First-principles data

crystal, space group, system, functional, calculated bandgap energy [eV]
Zn3O2S, Imm2, "(100) surface, 5.2 Å film", HSE06@PBE, 3.30
alpha-BeBr2, -, -, HSE06@PBE, 6.52